Computed values

self-trapped holes (a peroxide at charge +2) in amorphous In-Ga-Zn oxide (In:Ga:Zn = 1:1:2) by DD-PBE0 (remark: a learned potential made the glass; not checked against measurements, and a related check on crystals missed) -> SD of ε(+2/0) − E_VBM over sites at the valence band top 0.14 eV